First-principles data

We ran PET-MAD-S 1.6+D3(BJ) (machine-learned potential) on rhombohedral Hf1 Rh2 Sb2 Zr1 (R3m, rhombohedral) and found that its volume is 20.3 Å^3/atom.
We ran M06-2X on trigonal Hg3 S1 Se2 (P3m1, trigonal) (on the lattice of Cd3SSe2) and found that its computed smallest direct gap is 2.469 eV.